{"formula": "CaPtCN", "sg": "P4/nmm, no. 129", "xc": "DFT (r2SCAN)", "theoretical Eg [eV]": 0.00}
{"formula": "K5H4Cl", "sg": "Immm", "xc": "DFT (PBEsol)", "theoretical Eg [eV]": 3.48}